Computed values

Within HSE06, GePb2Te3 (P-3m1, #164) is found to have a theoretical smallest direct gap of 1.028 eV, a Voigt–Reuss–Hill shear modulus of 31.43 GPa, a VRH-averaged elastic modulus E of 76.54 GPa, an elastic constant C11 of 84.14 GPa, an elastic constant C12 of 16.83 GPa and an elastic constant C13 of 32.86 GPa.

Within PET-OMAD-S (machine-learned potential), Al2NP (P3m1, #156) is found to have a volume of 14.9 Å3/atom.

Ti2RuZn (P4/mmm, #123) (under uniaxial strain of +1% in the [001] direction) was studied in rev-vdW-DF2, where its density of states within about 0.2 eV of the Fermi energy equals 0.466 states/eV per atom, its mean Fermi speed equals 3.146 10⁵ m/s, its strain energy equals 0.509 meV per atom and its stress along the uniaxial loading direction (positive for tension) equals 1.093 GPa.

Within rigid-ion Morse (force field), α-PbO2-type GeO2 (under +4.5% shear between [010] and [100]) is found to have a strain energy of 7.114 meV per atom and a shear stress τ of 5.356 GPa.

Ba2Pd3 (Immm, #71) was studied in PBEsol, where its theoretical bandgap equals 0.00 eV.

Within TM, FeSi (Pm-3m, #221) (at 3 gigapascals) is found to have a density of states within about 0.2 eV of the Fermi energy of 0.318 states/eV per atom and a mean Fermi speed of 1.763 10⁵ m/s.

RbLiCdO2 (C2/m, #12) ((001)-plane biaxial strain: +3%, cell clamped out of plane) was studied in PBEsol (remark: doubtful), where its mean clamped-ion dielectric constant equals 3.963 and its long-wavelength index of refraction (isotropic average) equals 1.991.

MgYScAl (F-43m) was studied in HISS, where its volume equals 22.7 Å3/atom.

Within rVV10, AgC2SeSO6F6 (P1, #1) is found to have a theoretical bandgap of 0.00 eV.

Within r2SCAN, Cs3Ga3SbAs2H3 (R3, #146) (remark: doubtful) is found to have a directionally averaged hole effective mass (harmonic mean) of 0.166 m_0.

Within LDA, FePb2 (P42/mnm, #136) (remark: not the ground state) is found to have a density of states within about 0.2 eV of the Fermi energy of 1.345 states/eV per atom, a spin polarization P close to the Fermi level of -54.39 % and a largest on-site spin moment of 2.344 μ_B.

CdAu2Ag6Zn3 (C2/m, #12) was studied in r2SCAN+SOC (remark: doubtful: it includes the strain energy of another functional's geometry), where its E_f equals -0.07 eV atom⁻¹.

Ti4TaRh3 (P4/mmm) was studied in PBEsol (remark: doubtful: the cell is unstable against strain in DFT), where its elastic constant C11 equals 203.2 GPa, its elastic constant C12 equals 233.7 GPa, its elastic constant C13 equals 149.0 GPa, its elastic constant C33 equals 267.9 GPa and its elastic constant C44 equals 71.14 GPa.

Within r2SCAN+D3(BJ), ordered Ge0.5Si0.5C (P-4m2, #115) is found to have a volume of 11.0 Å3/atom.

ordered Ba0.25Sr0.75O (Pm-3m, #221) (at 4 gigapascals) was studied in PBEsol, where its volume equals 17.2 Å3/atom.

Within HSE06, CuSc4AlTe8 (P-42m, #111) (cell parameters taken from CuIn4AlTe8) (remark: without LO-TO splitting) is found to have a top zone-centre optical mode of 315 cm-1.